First-principles data

crystal  system  method  remark  initial-state Bader charge of Hf (no core hole) [e]  Bader charge on Hf in the core-hole state, including the charge of the hole [e]
hydroxylated monoclinic HfO2(-111), with 2.3 terminal OH and 2.3 bridging OH per nm²  surface Hf atom (bonded to 6 O, and to N of the adsorbate; 1.5 Å below the adsorbate-free surface's top heavy atom) beside the adsorbed product of the step O-W(NtBu)2(NMe2)* + H2O → O-W(NtBu)2(OH)* + HNMe2 (earlier: W(NtBu)2(NMe2)2 binds at O-H and loses NMe2 as HNMe2), coverage 0.76 per nm²  r2SCAN on r2SCAN+rVV10 geometries  the product may have lower forms  2.65  2.77